Q: What does PBEsol give for O2 Si1 (P2$_{1}$3) (uniaxial strain ∥ [110]: +2.4%, transverse dimensions constant)?
A: The calculated bandgap energy is 5.50 eV.
As measured, unstrained O2 Si1 (amorphous, fused silica) has a band gap of 9.0 eV (298 K).

Task: estimate the HSEsol result for Al2NP (P3m1).
Answer: calculated bandgap energy 0.22 eV